Computed values

Compound & Space group & Theory & Result \\
\hline
taaffeite (Mg$_3$BeAl$_8$O$_{16}$) & - & r²SCAN & electrons per atom (filled shells, Al 3p) 0.7; band centre from the valence band top (filled shells, Al 3p) -3.24 eV; electrons per atom (filled shells, O 2p) 5.2; band centre from the valence band top (filled shells, O 2p) -2.18 eV \\
Ni$_9$Al$_2$Sn & No. 123 & r²SCAN & electrons per atom (filled shells, Sn 5p) 2.9; band centre from the Fermi level (filled shells, Sn 5p) -4.67 eV \\
Y$_3$Mg$_3$IrCuAg & No. 174 & r²SCAN & electrons per atom (filled shells, Ag 4d) 9.8; band centre from the Fermi level (filled shells, Ag 4d) -5.35 eV \\
Sr$_3$Ir$_4$Al$_4$ & No. 217 & r²SCAN & electrons per atom (filled shells, Ir 5d) 8.3; band centre from the Fermi level (filled shells, Ir 5d) -2.55 eV; electrons per atom (filled shells, Al 3p) 2.3; band centre from the Fermi level (filled shells, Al 3p) -2.55 eV \\
La2MgPt4Zn3 & P-4m2 & r²SCAN & electrons per atom (filled shells, La 5d) 2.2; band centre from the Fermi level (filled shells, La 5d) -2.90 eV; electrons per atom (filled shells, La 4f) 0.2; band centre from the Fermi level (filled shells, La 4f) -2.29 eV; electrons per atom (filled shells, Pt 5d) 9.2; band centre from the Fermi level (filled shells, Pt 5d) -3.37 eV \\
AlRhCl$_6$ & No. 5 & r²SCAN+rVV10 & electrons per atom (filled shells, Al 3p) 1.5; electrons per atom (filled shells, Rh 4d) 7.6; band centre from the valence band top (filled shells, Rh 4d) -2.10 eV; electrons per atom (filled shells, Cl 3p) 5.3; band centre from the valence band top (filled shells, Cl 3p) -2.88 eV \\
La2Pd6Cu & C2/m & r²SCAN & electrons per atom (filled shells, La 5d) 2.0; band centre from the Fermi level (filled shells, La 5d) -2.79 eV; electrons per atom (filled shells, La 4f) 0.2; band centre from the Fermi level (filled shells, La 4f) -2.31 eV; electrons per atom (filled shells, Pd 4d) 9.3; band centre from the Fermi level (filled shells, Pd 4d) -2.77 eV \\
RaAg$_2$GeSe$_4$ & No. 23 & r²SCAN+rVV10 & electrons per atom (filled shells, Ag 4d) 9.8; band centre from the valence band top (filled shells, Ag 4d) -4.28 eV; electrons per atom (filled shells, Ge 4s) 1.3; band centre from the valence band top (filled shells, Ge 4s) -10.63 eV; electrons per atom (filled shells, Ge 4p) 2.3; electrons per atom (filled shells, Se 4p) 4.8 \\